Computed values

According to DFT-r2SCAN, interstitial Ni in In3AlN4 in Cm has a lattice volume expansion due to a single nickel interstitial of 14.9 Å^3 and a M_tot(host cell + one Ni atom) − M_tot(host cell) of 0.07 μ_B.
At the DFT-r2SCAN level, the point defect Ni(i) in 3R-YCuO2 (remark: with one Cu atom pushed out of its site) shows a lattice volume expansion due to a single nickel interstitial of 0.9 Å^3.